Computed values

K4La4S11SeTl8 in Pm / r2SCAN+rVV10 / total magnetic moment per atom: 0.00 μB per atom
AsCaF2Sc in P6_3mc / r2SCAN / total magnetic moment per atom: 0.00 μB per atom
Ca2Te5Cl2 in Cmcm / rev-vdW-DF2 / total magnetic moment per atom: 0.00 μB per atom
Zn4Ga5Al3O16 in Pmma / r2SCAN / total magnetic moment per atom: 0.00 μB per atom
Ir4Sb9As3 in R3 / r2SCAN / total magnetic moment per atom: 0.00 μB per atom
TiMo2C3 in P63/mmc / r2SCAN / total magnetic moment per atom: 0.00 μB per atom
Au2CdS4Si in P-4 / r2SCAN / total magnetic moment per atom: 0.00 μB per atom
NaPd2Se3 in P-3m1 / r2SCAN+rVV10 / total magnetic moment per atom: 0.00 μB per atom
Ca4In2O in I4_1/amd / r2SCAN / total magnetic moment per atom: 0.00 μB per atom
O5V4 in I4/m / r2SCAN / total magnetic moment per atom: 0.00 μB per atom
AlS4Zr2 in Fd-3m / r2SCAN / total magnetic moment per atom: 0.00 μB per atom
AgAl3Sb2Te2 in Pmc2_1 / r2SCAN+rVV10 / total magnetic moment per atom: 0.00 μB per atom
HfAl4C4 in P-3m1 / r2SCAN / total magnetic moment per atom: 0.00 μB per atom
BrC3Sr in P2_1/m / r2SCAN / total magnetic moment per atom: 0.00 μB per atom
LaSbS4 in Pc / HSE06 / total magnetic moment per atom: 0.00 μB per atom
C4Cr5N in Amm2 / PBEsol / total magnetic moment per atom: 0.00 μB per atom
O4RhV in Pnc2 / r2SCAN+U / total magnetic moment per atom: 0.00 μB per atom
tetragonal Ba2Cu3O6Y / r2SCAN+U / total magnetic moment per atom: 0.00 μB per atom
Tc2Y in Pnnm / r2SCAN / total magnetic moment per atom: 0.00 μB per atom
AsSbSrZn in I4/mmm / r2SCAN+rVV10 / total magnetic moment per atom: 0.00 μB per atom
Au3Bi4Y3 in P3m1 / r2SCAN+rVV10 / total magnetic moment per atom: 0.00 μB per atom
TaVMn2 in Fm-3m / r2SCAN / total magnetic moment per atom: 0.00 μB per atom
BFO4S in R3 / r2SCAN / total magnetic moment per atom: 0.00 μB per atom
GePtTe in Pca2_1 / PBEsol / total magnetic moment per atom: 0.00 μB per atom